compound	system	functional	remark	effective U for charge state -1 [eV]
interstitially incorporated O close to where the SiO$_2$ film meets the 4H-SiC(1-100) substrate	4.7 Å into the amorphous SiO2 from interface 2, bonded to 1 O + 1 Si at charge 0, bonded to 2 Si at charge -2	DFT (r2SCAN)	one site in one model; the same calculation in HSE06 missed its lab check	0.31